DFT results

La2NiAgZn intermetallic [P21/m, No. 11] by r2SCAN => elastic stiffness constant C46 3.3 GPa
Sc2PtSi [Amm2] by r2SCAN => elastic stiffness constant C11 181 GPa, elastic stiffness constant C12 111 GPa, elastic stiffness constant C13 91.6 GPa, elastic stiffness constant C22 122 GPa, elastic stiffness constant C23 77.7 GPa, elastic stiffness constant C33 215 GPa
Ti2PdGe2 [C2/m] by r2SCAN => elastic stiffness constant C11 198 GPa, elastic stiffness constant C12 137 GPa, elastic stiffness constant C13 97.5 GPa, elastic stiffness constant C22 187 GPa, elastic stiffness constant C23 131 GPa, elastic stiffness constant C33 219 GPa
C7H9CoNO7 [P-1, No. 2] by r²SCAN+U+rVV10 => elastic stiffness constant C11 83.1 GPa, elastic stiffness constant C12 41.8 GPa, elastic stiffness constant C13 18.8 GPa, elastic stiffness constant C22 94.4 GPa, elastic stiffness constant C23 24.4 GPa, elastic stiffness constant C33 47.3 GPa
Ni2P [P-62m] by r2SCAN => elastic stiffness constant C11 289 GPa, elastic stiffness constant C12 196 GPa, elastic stiffness constant C13 165 GPa, elastic stiffness constant C33 262 GPa, elastic stiffness constant C44 33.5 GPa
barium platinum arsenide (Ba3Pt2As4) [C2/m, No. 12] by r²SCAN+rVV10 => elastic stiffness constant C11 99.6 GPa, elastic stiffness constant C12 52.5 GPa, elastic stiffness constant C13 36.4 GPa, elastic stiffness constant C22 125 GPa, elastic stiffness constant C23 46.5 GPa, elastic stiffness constant C33 118 GPa
YNiGa2 intermetallic [Cmcm, No. 63] by r2SCAN => elastic stiffness constant C44 57.8 GPa, elastic stiffness constant C55 98.7 GPa, elastic stiffness constant C66 45.5 GPa
Cu2ZrTeS2 [C2/m, No. 12] by r2SCAN => elastic stiffness constant C46 -1.2 GPa
GaAl(BO3)2 [R-3] by r2SCAN => elastic stiffness constant C11 495 GPa, elastic stiffness constant C12 158 GPa, elastic stiffness constant C13 104 GPa, elastic stiffness constant C33 323 GPa, elastic stiffness constant C44 105 GPa, elastic stiffness constant C14 20.6 GPa
AgV2(PO4)3 [R-3c, No. 167] by r²SCAN+U => elastic stiffness constant C11 235 GPa, elastic stiffness constant C12 106 GPa, elastic stiffness constant C13 104 GPa, elastic stiffness constant C33 215 GPa, elastic stiffness constant C44 34.0 GPa, elastic stiffness constant C14 -3.2 GPa
Hf6N [P-31c] by r2SCAN => elastic stiffness constant C11 218 GPa, elastic stiffness constant C12 104 GPa, elastic stiffness constant C13 76.8 GPa, elastic stiffness constant C33 248 GPa, elastic stiffness constant C44 83.0 GPa, elastic stiffness constant C15 -5.2 GPa
Pr2(C2O4)(HPO3)2·4H2O [P-1, No. 2] by r2SCAN => elastic stiffness constant C45 -2.4 GPa, elastic stiffness constant C46 0.8 GPa, elastic stiffness constant C56 1.5 GPa
Cu3Ag2Zn4 intermetallic [C2/m, No. 12] by r2SCAN => elastic stiffness constant C11 171 GPa, elastic stiffness constant C12 117 GPa, elastic stiffness constant C13 82.1 GPa, elastic stiffness constant C22 134 GPa, elastic stiffness constant C23 117 GPa, elastic stiffness constant C33 160 GPa
La6SbS5 [C2/m, No. 12] by r²SCAN+rVV10 => elastic stiffness constant C11 133 GPa, elastic stiffness constant C12 43.4 GPa, elastic stiffness constant C13 62.3 GPa, elastic stiffness constant C22 134 GPa, elastic stiffness constant C23 62.5 GPa, elastic stiffness constant C33 114 GPa
yttrium zinc selenide (Y6ZnSe5) [C2/m, No. 12] by r2SCAN => elastic stiffness constant C44 61.6 GPa, elastic stiffness constant C55 61.3 GPa, elastic stiffness constant C66 46.4 GPa, elastic stiffness constant C15 -20.0 GPa, elastic stiffness constant C25 20.2 GPa, elastic stiffness constant C35 0.1 GPa
CaMg3 [Fm-3m] by r2SCAN => elastic stiffness constant C11 43.9 GPa, elastic stiffness constant C12 26.5 GPa, elastic stiffness constant C44 32.4 GPa